An In atom (neighbours O at 2.08, 2.12, 2.16, 2.19 and 2.23 Å; nearest metal In at 3.23 Å; 3.54 Å from the defect) at an O vacancy (charge +2; the missing O was bonded to 3 In and 1 Ga; nearest metals In at 2.0 Å, In at 2.1 Å, Ga at 2.3 Å, In at 2.5 Å and Ga at 3.3 Å) in a-In-Ga-O (cation ratio In:Ga = 1:1) was studied in r²SCAN ΔSCF (remark: not checked against measurements; a learned potential made the glass; without the cell's charged background, about 0.2 eV higher per unit of positive charge), where its In 3d core-level binding energy shift relative to the In average in the defect-free film equals 0.56 eV.

An In atom (bonded to 4 O at 2.03 to 2.11 Å and 1 F at 2.28 Å; bonded to the added F; 1.3 Å into the amorphous InGaZnO4 from the interface) at an O vacancy with added H and F (charge +2; 0.1 Å into the amorphous Al2O3 from the interface) in a stack of all-amorphous Al2O3-on-InGaZnO4 stack was studied in PBEsol ΔSCF on HSE06 geometries (remark: atoms' shifts narrowly missed their lab check; one small model of the interface; includes a wider rearrangement of the stack), where its defect-induced shift in the In 3d binding energy of the same atom equals 0.24 eV, its In 3d chemical shift due to initial-state effects, relative to the same atom in the defect-free system equals 0.19 eV and its core-hole screening contribution to the In 3d shift with respect to the same atom in the absence of the defect equals 0.05 eV.

Within LAK ΔSCF on r²SCAN geometries, an In atom (with a share of the trapped electrons; neighbours O at 2.10, 2.10 and 2.34 Å; H at 2.39 Å; nearest metal In at 2.78 Å; 1.41 Å from the defect) at an O vacancy holding one H (charge -1; as H on metal; the missing O was bonded to 2 In and 1 Zn; nearest metals In at 1.4 Å, In at 2.0 Å, Zn at 3.1 Å, Zn at 3.2 Å and In at 3.7 Å) in a-In-Zn-O (cation ratio In:Zn = 2:1) (remark: not checked against measurements; a learned potential made the glass; metals trap two of the electrons, and in HSE06 such forms are almost never as stable as charge +1; includes a lasting rearrangement of the glass; without the cell's charged background, about 0.2 eV higher per unit of positive charge) is found to have an In 3d core-level binding energy shift relative to the In average in the defect-free film of 0.09 eV.

An In atom (with a share of the trapped electrons; neighbours O at 2.11, 2.16, 2.24 and 2.26 Å; nearest metal In at 2.98 Å; 3.97 Å from the defect) at interstitial H (charge -1; as a hydroxyl; nearest metals Zn at 2.7 Å, In at 2.7 Å, Zn at 2.8 Å, Zn at 3.1 Å and Zn at 3.1 Å) in amorphous In-Zn oxide (In:Zn = 1:2) was studied in r²SCAN ΔSCF (remark: not checked against measurements; a learned potential made the glass; it may ionize in a larger cell; metals trap two of the electrons, and in HSE06 such forms are almost never as stable as charge +1; includes a lasting rearrangement of the glass; without the cell's charged background, about 0.2 eV higher per unit of positive charge), where its In 3d core-level binding energy shift relative to the In average in the defect-free film equals -0.39 eV.